Calculated properties

Compound, Symmetry, System, Functional, Remark, Result
Co3Hf2GeSi3, "Amm2, orthorhombic", -, MACE-MPA-0 (machine-learned potential), -, volume 14.1 Å³/atom
ordered Sn0.5Ge0.25Si0.25O2, "Pm, monoclinic", "point defect Al_Sn (site 2 of 2), 12.5% Al-doped", PBE, doubtful, net spin moment of the cell 0.306 μB; largest spin moment on one atom 0.030 μB